At the scalar-relativistic CCSD(T) level, the palladium–cesium neutral-atom pair in isolation (lowest electronic state found, head-on collision, by centre-of-mass energy) (remark: not checked against measurements; less sure, as one determinant describes the pair poorly) shows a minimum approach distance at an energy of 1000 eV of 0.727 Å.
According to ωB97M(2) with measured sublimation enthalpies and rev-vdW-DF2's formation energy of the solid, the reaction TiBr4(g) + 6 SiHCl3(g) → TiSi2(s) + 4 SiCl4(g) + 4 HBr(g) + 2 HCl(g) (remark: the same calculation in ωB97M-V missed its lab check) has an enthalpy of reaction at 298 K of 4.11 eV.